Computed values

ilmenite-type ZnGeO3 (R-3) | rMS-RPBEl | effective mass of electrons: 0.22 mₑ
Cs$_{2}$SiH$_{2}$F$_{4}$ (C2/m) | GGA-PBEsol | effective mass of electrons: 0.80 mₑ
SrNb$_{2}$O$_{6}$ (strontium metaniobate) (P-31m) | r²SCAN (remark: doubtful) | effective mass of electrons: 1.66 mₑ
Ca$_{3}$Y$_{3}$As$_{2}$PS$_{3}$ (Cm) | TASK (remark: doubtful) | effective mass of electrons: 0.34 mₑ
Cd$_{2}$Al$_{8}$Sb$_{2}$AsP$_{5}$Se$_{2}$ (Pm) | r²SCAN (remark: doubtful) | effective mass of electrons: 0.38 mₑ
magnesium cobalt bromide (Mg$_{2}$CoBr$_{6}$) (P-31m), 2D sheet, 1 layer | r2SCAN+rVV10 | effective mass of electrons: 3.17 mₑ
scandium bismuth selenide (ScBiSe$_{3}$) (P2$_{1}$/m) | r²SCAN | effective mass of electrons: 0.65 mₑ
AgInS$_{2}$O$_{8}$ (C2/m) | PBEsol+D3 | effective mass of electrons: 0.49 mₑ
AlGa$_{3}$S$_{4}$I$_{4}$ (Cm) | HSE06+D3(BJ) (remark: doubtful) | effective mass of electrons: 0.39 mₑ
potassium zinc hydride (K$_{3}$ZnH$_{5}$) (I4/mcm) | WC | effective mass of electrons: 0.63 mₑ
BaTiAsPO$_{8}$ (P3) | r²SCAN (remark: doubtful) | effective mass of electrons: 4.22 mₑ
yttrium molybdenum nitride (YMoN$_{3}$) (Pmc2$_{1}$) | LDA | effective mass of electrons: 1.37 mₑ
TlGa3S4 (I422) | GGA-PBEsol (remark: doubtful: the gap is so narrow that the bands may be inverted) | effective mass of electrons: 0.35 mₑ
sodium lithium gold bromide (Na$_{3}$LiAu$_{4}$Br$_{8}$) (R-3m) | HSE06 | effective mass of electrons: 0.43 mₑ
potassium copper silicide (KCuSi$_{2}$) (P4/mmm) | MS2 | effective mass of electrons: 0.48 mₑ
γ-magnesium orthogermanate | revTPSS | effective mass of electrons: 0.31 mₑ
strontium lead fluoride (SrPb$_{2}$F$_{6}$) (Immm) | HLE16 | effective mass of electrons: 0.93 mₑ
Cs2CaI3Cl (Immm) | r²SCAN | effective mass of electrons: 0.36 mₑ
KNaLiRhH$_{6}$ (F-43m) | r²SCAN | effective mass of electrons: 0.64 mₑ
Y$_{3}$In$_{3}$SeS$_{5}$ (Cm) | LDA (remark: doubtful) | effective mass of electrons: 0.37 mₑ
thallium rhenium bromide (Tl$_{2}$ReBr$_{6}$) (C2/m), 2D sheet, 1 layer | r2SCAN+rVV10 (remark: not the ground state) | effective mass of electrons: 0.88 mₑ
BeS (beryllium monosulfide) (P-3m1) | SOGGA11 | effective mass of electrons: 0.51 mₑ
1T-calcium diiodide, 2D sheet, 2 layers | r2SCAN+D3(BJ)-ATM | effective mass of electrons: 0.60 mₑ
Ca2Ge3O8 (C2/m) | HISS | effective mass of electrons: 0.40 mₑ
Al$_{4}$PAsSb$_{2}$ (Amm2) | r2SCAN+rVV10 | effective mass of electrons: 0.21 mₑ
silver gold mercury oxide (AgAuHgO$_{4}$) (P-1) | GGA-PBEsol | effective mass of electrons: 1.24 mₑ
strontium tin lead oxide (Sr$_{8}$SnPbO$_{12}$) (R-3) | MS2 | effective mass of electrons: 0.46 mₑ
InAlGaAs$_{2}$Sb (P1) | TASK | effective mass of electrons: 0.09 mₑ
YBr$_{3}$ (yttrium tribromide) (R-3), 2D sheet, 2 layers | r2SCAN+D3(BJ) | effective mass of electrons: 1.25 mₑ
sodium mercury gallium oxide (NaHg$_{2}$GaO$_{4}$) (I-42m) | TASK | effective mass of electrons: 0.21 mₑ
Sn$_{2}$Pt$_{2}$SSe$_{7}$ (Cm) | r²SCAN | effective mass of electrons: 0.47 mₑ
Rb$_{2}$TeAt$_{6}$ (I4/m) | MS1 | effective mass of electrons: 0.37 mₑ